{"compound": "MgHgZnSe3", "space_group": "P63mc, #186", "system": "6 GPa", "method": "vdW-DF-cx", "calculated energy band gap [eV]": 0.5}
{"compound": "C8H4N2", "space_group": "P21/c, #14", "system": "1.5 GPa", "method": "HSE06+D3", "calculated energy band gap [eV]": 4.1}
{"compound": "Y5ScNi2Zn4", "space_group": "C2/m, #12", "system": "(001) biaxial strain, ε = +2%", "method": "HSE", "calculated energy band gap [eV]": 0.0}
{"compound": "Zr2Zn3Al3", "space_group": "Pmmm, #47", "method": "GAM", "calculated energy band gap [eV]": 0.0}
{"compound": "HfNbMo2S8", "space_group": "P-6m2, #187", "method": "HSE06+D3(BJ)", "calculated energy band gap [eV]": 0.0}
{"compound": "C6H10F6N2Si", "space_group": "P2/c", "system": "at 8 GPa", "method": "HSE06+D3", "calculated energy band gap [eV]": 5.0}
{"compound": "C3H6N8O", "space_group": "P21/c", "system": "at 4 GPa", "method": "r2SCAN+rVV10", "calculated energy band gap [eV]": 3.1}
{"compound": "CsRbHg2SbP", "space_group": "P-3m1, #164", "method": "GGA-PBEsol", "calculated energy band gap [eV]": 0.0}
{"compound": "Al4SnSe8", "space_group": "R3m, #160", "method": "r2SCAN-L", "calculated energy band gap [eV]": 0.2}
{"compound": "Y2Sn", "space_group": "P4/nmm, #129", "method": "HSE", "calculated energy band gap [eV]": 0.0}
{"compound": "PbFe4As10O22", "space_group": "P-1", "system": "+0.5% biaxial strain in the (001) plane", "method": "HSE", "remark": "not the ground state", "calculated energy band gap [eV]": 2.5}
{"compound": "K2Li4SbAs", "space_group": "Pmm2, #25", "system": "(001) biaxial strain, ε = +0.75%", "method": "PBEsol+D3(BJ)", "calculated energy band gap [eV]": 1.0}
{"compound": "La3NbO7", "space_group": "Pnma", "system": "-1.2% biaxial strain in the (100) plane", "method": "GW (G₀W₀@r2SCAN)", "calculated energy band gap [eV]": 4.7, "experiment": "unstrained La3NbO7 (phase not stated): band gap 3.9 eV (powder)"}
{"compound": "NbZrSe2Te2", "space_group": "Cm", "method": "rev-vdW-DF2", "calculated energy band gap [eV]": 0.0}
{"compound": "Ba3As2O8", "space_group": "R-3m", "system": "on the lattice of Ba3Nb2O8", "method": "r²SCAN", "calculated energy band gap [eV]": 4.6}
{"compound": "BaPtGe", "space_group": "P213, #198", "system": "under biaxial strain of -3% in the (001) plane, other dimensions fixed", "method": "GGA-PBEsol", "calculated energy band gap [eV]": 0.0}
{"compound": "MnCdNi2", "space_group": "I4/mmm, #139", "method": "HSE12s", "calculated energy band gap [eV]": 0.0}
{"compound": "Ti6Co4Si3Ge3", "space_group": "Amm2, #38", "method": "HSE", "calculated energy band gap [eV]": 0.0}
{"compound": "Sc6Zr3SO2", "space_group": "C2/m, #12", "system": "strained +4.5% in shear between [001] and [010]", "method": "AM05", "calculated energy band gap [eV]": 0.0}
{"compound": "AlBiTe", "space_group": "Pnma, #62", "system": "in the InBiTe lattice", "method": "HSE", "calculated energy band gap [eV]": 1.1}
{"compound": "Na2BiSbO4", "space_group": "C2, #5", "method": "evGW0@PBEsol", "calculated energy band gap [eV]": 2.3}
{"compound": "HfTaV2C4", "space_group": "C2/m", "system": "+3% uniaxial strain along [100]", "method": "GGA-PBEsol", "calculated energy band gap [eV]": 0.0}
{"compound": "Ni2AuCuIn2", "space_group": "P3m1, #156", "method": "r²SCAN", "calculated energy band gap [eV]": 0.0}
{"compound": "Na2TlScCl6", "space_group": "P4/mmm", "method": "r²SCAN", "calculated energy band gap [eV]": 0.0}